First-principles data

We ran r2SCAN on In-doped wurtzite GaN with In on 33.3% of cation sites (film orientation (0001), +1% biaxial strain, Ga₃₂In₁₆N₄₈ simulation cell, one quasi-random structure) (remark: the same calculation in HSE06 missed its lab check) and found that its calculated band gap Eg (counting any defect levels) is 1.27 eV. We ran HSE06 on r2SCAN+rVV10 geometries on Zn/Si co-substituted wurtzite AlN with cation-site fractions of 16.7% Zn and 16.7% Si (σ = 0, Al₃₂Zn₈Si₈N₄₈ SQS (one configuration), lowest path found for P reversal of 48 f.u., no constraint on the path) and found that its calculated band gap Eg (at the transition state) is 3.66 eV. When polar orthorhombic (Pca21) HfO2 with Ce on 18.8% of the cation sites (stress-free, one quasi-random Hf26Ce6O64 cell, uniform polarization reversal with the polar and spacer layers swapping roles) is calculated with HSE06 on r2SCAN+rVV10 geometries (remark: another path to the same state is lower), the calculated band gap Eg (at the transition state) is 4.03 eV. When P42/nmc tetragonal HfO₂ containing 6.25% cerium on the metal sites (Hf₃₀Ce₂O₆₄ SQS supercell, one configuration, matched to the polar phase's (111) plane at 0% biaxial strain, own lowest-energy orientation) is calculated with HSE06 on r2SCAN+rVV10 geometries (remark: not checked against measurements), the calculated band gap Eg (counting any defect levels) is 4.26 eV.